Computed values

With r2SCAN, we obtain for Sb-doped 4H-SiC (P6₃mc, 3.0×10²¹ cm⁻³, 6.25% of C sites substituted) (periodic neutral impurity centers of 3m symmetry, hexagonal site with a first shell of 4 Si, pristine r2SCAN lattice vectors, non-SOC calculation) (remark: not checked against measurements; another form is close in energy, and other methods may prefer it; the valence band edge is ill-defined) a mean energy of the majority-spin Sb p level in the valence band (above the valence band edge) of -0.010 eV, a bottom of the majority-spin Sb p level in the valence band (above the valence band edge) of -0.260 eV, a top of the majority-spin Sb p level in the valence band (above the valence band edge) of 0.260 eV, a filling of the majority-spin Sb p level in the valence band of 100 % and a share on Sb of the majority-spin Sb p level in the valence band of 37 %.